Computed values

Sb2AsS2 in C2/m | r²SCAN+rVV10 | average Bader volume per Sb atom: 23.5 Å³ | average Bader volume per As atom: 25.0 Å³ | average Bader volume per S atom: 25.4 Å³
Ca8Mg2Cu in C2/m | DFT (r2SCAN) | atomic volume: 35 Å³ per atom
Sc3Cu2Au in P4/mmm | DFT (r2SCAN) | modulus of elasticity in shear: 44.2 GPa | Young's modulus (Y): 116 GPa | Poisson's ratio: 0.31 | mass density: 7.15 g/cm^3 | K: 102 GPa | elastic anisotropy index Aᵁ: 0.31
FePtPaO6 in P-31c | r²SCAN+U | hole effective mass mh* in the (001) plane: 5.2 m_0 | c-axis hole mass mh,c: 2.3 m_0
Nb3MnRu4 in Pmmm | DFT (r2SCAN) | Drude plasma frequency: 3.43 eV | rms Fermi velocity ⟨v_F²⟩^(1/2): 3.93 ×10⁵ m/s | product of electrical resistivity ρ and carrier mean free path λ: 18.0 ×10⁻¹⁶ Ω m² | ωp,min: 1.76 eV | largest principal plasma frequency: 4.06 eV | ρλ along the most favorable axis: 13.2 ×10⁻¹⁶ Ω m²
SrCr2(SeO3)4 in P2/m | r²SCAN+U | elastic constant C46: -2.6 GPa
Mg2Zn3Ga8 in C2/m | DFT (r2SCAN) | reflectance at 450 nm: 75 % | reflectance at 550 nm: 74 % | reflectance at 633 nm: 73 % | reflectance at 650 nm: 72 %
C16H26NiO2S4 in P-1 | r²SCAN + SOC | r2SCAN+SOC band gap: 1.77 eV